Task: estimate the r²SCAN+rVV10 result for an inhibitor layer of 1,2-ethanedithiol (bound by ethanedithiol → C2H5S2* + H*, opening a bond of the surface) on amorphous SiO2 with 4.1 OH per nm² (1.45 nm² cell, 0.7 molecules per nm²) (remark: one patch of a glass that a learned potential made; sensitive to the site; the slab has a lower form; this layer may not form).
Answer: fraction of the surface covered by the molecules' van der Waals spheres 0.24, diameter of the widest opening 7.5 Å and mean height of the molecules' top atoms above the surface 3.0 Å

Q: What does r²SCAN+rVV10 give for an inhibitor layer of tris(dimethylamino)(methyl)silane (bound by SiMe(NMe2)3 + H* → SiC5H15N2* + C2H7N) on amorphous Al2O3 surface bearing 7.2 OH groups per nm² (0.9 molecules per nm² in a 1.11 nm² surface cell) (remark: one patch of a glass that a learned potential made; the slab has a lower form)?
A: The fraction of the surface covered by the molecules' van der Waals spheres is 0.39, the diameter of the widest opening is 6.6 Å and the mean height of the molecules' top atoms above the surface is 4.6 Å.